At the rVV10 level, monoclinic AuSbO4 (C2/c) (remark: without LO-TO splitting) shows a highest zone-center phonon of 637 cm⁻¹.

At the PBEsol level, GaIn2As2Sb (I-4m2) (remark: without LO-TO splitting) shows a highest zone-center phonon of 228 cm⁻¹.

At the PBEsol level, Sr2Au4ZnAgAl4 (C2/m) (at 1 GPa) (remark: without LO-TO splitting) shows a highest zone-center phonon of 309 cm⁻¹.

At the PET-MAD-S 1.6 (machine-learned potential) level, chalcopyrite CuTlTe2 (remark: without LO-TO splitting) shows a highest zone-center phonon of 177 cm⁻¹.

According to r2SCAN, orthorhombic V5Mg (Cmmm) (remark: without LO-TO splitting) has a highest zone-center phonon of 378 cm⁻¹.

According to PBEsol, Ag2InGaSe2Te2 (C2) (+2% biaxial strain in the (001) plane) (remark: without LO-TO splitting) has a highest zone-center phonon of 207 cm⁻¹.

According to PBEsol, cubic Laves phase LaIr2 (remark: without LO-TO splitting) has a highest zone-center phonon of 199 cm⁻¹.

At the r2SCAN level, orthorhombic ordered GaP0.75Sb0.25 (Amm2) (on the lattice of In4P3Sb) (remark: without LO-TO splitting) shows a highest zone-center phonon of 275 cm⁻¹.